Computed values

Crystal	Symmetry	Case	Functional	Remark	Result
FeCo2Ga	Fm-3m	-	PBEsol+DMFT	-	largest screened d-shell local moment in the paramagnetic phase 2.602 μ_B; instantaneous d-shell moment (maximum over sites) 2.803 μ_B
AlMn	#221	Bi replacing Mn (Bi(Mn)), substituted fraction x = 1/16	PBEsol+DMFT	-	largest screened d-shell local moment in the paramagnetic phase 2.872 μ_B; instantaneous d-shell moment (maximum over sites) 3.166 μ_B
MnBi2Te4	P-1	Sn substituting for Bi (6-fold site), 1 in 8	PBEsol+DMFT	not the ground state	largest screened d-shell local moment in the paramagnetic phase 4.655 μ_B; instantaneous d-shell moment (maximum over sites) 4.695 μ_B
TiBiSe2	P-6m2	(11-20) surface, 7.0 Å film	PBEsol+DMFT	-	largest screened d-shell local moment in the paramagnetic phase 0.323 μ_B; instantaneous d-shell moment (maximum over sites) 1.570 μ_B; m*/m_band 1.246
FeMoTa2	#225	-	PBEsol+DMFT	-	largest screened d-shell local moment in the paramagnetic phase 0.242 μ_B; instantaneous d-shell moment (maximum over sites) 1.756 μ_B; m*/m_band 1.260
NbW	-	thin (111)-oriented layer, about 7 Å thick, with tantalum in place of the outermost niobium	PBEsol+DMFT	-	largest screened d-shell local moment in the paramagnetic phase 0.079 μ_B; instantaneous d-shell moment (maximum over sites) 1.696 μ_B; m*/m_band 1.016
O6Sr3Ti2	#139	-	PBEsol+DMFT	-	largest screened d-shell local moment in the paramagnetic phase 0.209 μ_B; instantaneous d-shell moment (maximum over sites) 1.318 μ_B; m*/m_band 1.319
β-Al2TiO5	Cmcm	-	PBEsol+DMFT	-	largest screened d-shell local moment in the paramagnetic phase 0.021 μ_B; instantaneous d-shell moment (maximum over sites) 1.173 μ_B